ZrTa₃C₄ in R-3m, neutral O interstitial defect (Oᵢ), 32 atoms/cell | r2SCAN meta-GGA | DOS within ~0.4 eV of EF: 0.270 states/eV per atom
SrIrCoO₆ in P312, (11-20) face, 10.1 Å thick | DFT (PBEsol) | surface energy σ: 0.97 J m⁻²
ordered Al₀.₁₂₅In₀.₈₇₅ in P-6m2 | vdW-DF3-opt1 | computed band-gap energy: 0.00 eV
VMo in Fd-3m, (001) face, 10.6 Å thick | r2SCAN meta-GGA (remark: doubtful) | magnetic moment per atom: 0.41 Bohr magnetons per atom
fluorite neptunium(IV) oxide, (311) face, 8.0 Å thick | r2SCAN meta-GGA (remark: doubtful: the cell isn't fully relaxed) | E_vac − E_CBM: 2.91 eV
ordered ZnS₀.₂₅Se₀.₇₅ in Cm, neutral S-on-Se antisite defect (SSe) (site 2 of 3), 32 atoms/cell | vdW-DF3-opt1 | computed largest energy gap near the Fermi level: 1.162 eV | computed energy gap between occupied and unoccupied states: 1.162 eV
SrBa₂NSb in P4/mmm | PET-OMat-S (machine-learned potential) | stiffness matrix element C44: 30.14 GPa | VRH Poisson's ratio: 0.211 | speed of sound (longitudinal, polycrystalline): 3.939 km/s | polycrystalline transverse sound velocity: 2.384 km/s | θD from elastic constants: 245.9 K
NaPdPS₄ in Fmmm, neutral P-on-S antisite defect (PS), 28 atoms/cell | B1WC | computed largest energy gap near the Fermi level: 1.375 eV | computed energy gap between occupied and unoccupied states: 1.375 eV | total spin magnetic moment of the cell: 1 Bohr magnetons | maximum local spin moment: 0.294 Bohr magnetons
ordered Ga₀.₇₅Al₀.₂₅P₀.₇₅Sb₀.₂₅ in Amm2, Ti substitutional on Al (TiAl), sublattice concentration 1/4 | DFT (PBEsol) (remark: doubtful: the moment doesn't fit the electron count, so bands are partly filled on this k-mesh) | computed largest energy gap near the Fermi level: 0.365 eV | computed energy gap between occupied and unoccupied states: 0.000 eV
Y₂Co₄Si₃P in P4mm | r2SCAN meta-GGA | DOS within ~0.4 eV of EF: 0.524 states/eV per atom | spin polarization near the Fermi level: 12.62 % | maximum local spin moment: 0.678 Bohr magnetons
LaRu₂Ge₂ in I4/mmm, (100) face, 6.4 Å thick | DFT (PBEsol) | work function φ: 4.14 eV
Fe5CoNi2 in P2/m, far pair | DFT (PBEsol) | DOS within ~0.4 eV of EF: 0.996 states/eV per atom | spin polarization near the Fermi level: -40.58 % | total spin magnetic moment of the cell: 31.5 Bohr magnetons | maximum local spin moment: 2.592 Bohr magnetons | E_int of the pair (< 0 for attraction): 0.002 eV
Pd₅AgP in P4/mmm, Hg substitutional on Ag (HgAg), sublattice concentration 1/4 | r2SCAN meta-GGA | unit cell dimension a: 3.934 Å | unit-cell parameter c: 6.952 Å | ⟨d⟩ from the doped site to its 12 NNs: 2.849 Å | relative change in volume per atom: 0.605 %
IrPt₄Pd₃ in I4/mmm, (100) face, 7.8 Å thick | PET-OMat-S (machine-learned potential) (remark: doubtful: the cells may differ in a second way, such as a distortion that only some of them made, so their differences needn't come from the stated change) | surface energy σ: 1.87 J m⁻²
Ag₂SnSe₃ in Fdd2, Na substitutional on Ag (NaAg) (site 1 of 3), sublattice concentration 1/8 | MS-PBEl (remark: doubtful: it includes the strain energy of another functional's geometry) | substitution energy E_sub: -1.85 eV
CaPt₆B₂ in P-31m, neutral interstitial Ca (Caᵢ), relative to the pure elements, supercell of 27 atoms | PET-MAD-S 1.6 (machine-learned potential) | defect formation enthalpy ΔHf: -2.87 eV